Compound, Space group, Case, Functional, Remark, Result
4H-SiC, P63mc, "Nb on C's site, 4H polytype, quasi-cubic (k) C site, charge +1, Nb relaxed off the site", HSE06 hybrid DFT, "from a small supercell, whose images affect the defect strongly", "minimum niobium–carbon separation within the combined coordination environment of Nb and its starting site 2.28 angstrom; k_stretch(Nb–C) for the C closest to Nb among those adjacent to it or to its initial site 9.2 eV/Å²; distance r(Nb–Si) to the 2 nearest Si atoms adjacent to Nb or to its site before relaxation 2.29 angstrom; Nb–Si stretching force constant for the 2 nearest Si atoms among the neighbors of Nb and of its initial site 16.3 eV/Å²; 3rd shortest Nb–Si distance, counting neighbors of Nb and of its unrelaxed position 2.29 angstrom; stretching constant k(Nb–Si) for the 3rd nearest Si among atoms neighboring Nb or its starting site 15.1 eV/Å²"
C, Fd-3m, "Nb on C's site, charge +1, Nb relaxed off the site", r2SCAN meta-GGA, -, distance r(Nb–C) to the 3 nearest C atoms adjacent to Nb or to its site before relaxation 1.84 angstrom; Nb–C stretching force constant for the 3 nearest C atoms among the neighbors of Nb and of its initial site 36.2 eV/Å²; d(Nb–C) for the 4th closest C atom among the neighbours of Nb and of its initial site 2.12 angstrom; stretching constant k(Nb–C) for the 4th nearest C among atoms neighboring Nb or its starting site 13.9 eV/Å²